We ran r2SCAN meta-GGA on K₂LiBF₆ (Fm3̄m) (remark: without LO-TO splitting) and found that its maximum zone-center phonon frequency (no LO-TO splitting) is 594 cm^-1.

When 2H-LiTaSe₂ (P6₃/mmc) is calculated with r2SCAN meta-GGA (remark: without LO-TO splitting), the maximum zone-center phonon frequency (no LO-TO splitting) is 399 cm^-1.

When AgCa₂YS₄ (P2/m) is calculated with r2SCAN meta-GGA (remark: without LO-TO splitting), the maximum zone-center phonon frequency (no LO-TO splitting) is 296 cm^-1.

We ran r2SCAN+rVV10 on Pb₂SnTeSe₂ (P3̄m1) (remark: without LO-TO splitting) and found that its maximum zone-center phonon frequency (no LO-TO splitting) is 144 cm^-1.

When B₂TeSe₄ (I4/m) is calculated with r2SCAN+rVV10 (remark: without LO-TO splitting), the maximum zone-center phonon frequency (no LO-TO splitting) is 713 cm^-1.

When Sr₄SnO₆ (R3̄c) is calculated with r2SCAN meta-GGA (remark: without LO-TO splitting), the maximum zone-center phonon frequency (no LO-TO splitting) is 569 cm^-1.

When CsVMoO6 (Ima2) is calculated with r2SCAN meta-GGA (remark: without LO-TO splitting), the maximum zone-center phonon frequency (no LO-TO splitting) is 947 cm^-1.

We ran HSE06 hybrid DFT on RbIn(SeO₃)₂ (P3̄m1) (remark: without LO-TO splitting) and found that its maximum zone-center phonon frequency (no LO-TO splitting) is 951 cm^-1.

We ran r2SCAN meta-GGA on Ca₄GeN₄ (P2₁/c) (remark: without LO-TO splitting) and found that its maximum zone-center phonon frequency (no LO-TO splitting) is 687 cm^-1.

We ran r2SCAN meta-GGA on Ac₂Zr₃O₉ (P3̄c1) (remark: without LO-TO splitting) and found that its maximum zone-center phonon frequency (no LO-TO splitting) is 836 cm^-1.

We ran r2SCAN meta-GGA on K₈Cr₄UO₁₈(NO₃)₂ (P1̄) (remark: without LO-TO splitting) and found that its maximum zone-center phonon frequency (no LO-TO splitting) is 1407 cm^-1.

We ran r2SCAN+rVV10 on RbCl₃ (P6₃/mmc) (remark: without LO-TO splitting) and found that its maximum zone-center phonon frequency (no LO-TO splitting) is 250 cm^-1.